Calculated properties

Within r2SCAN, RhAsSe (Pca21) is found to have a bulk modulus of 142 GPa.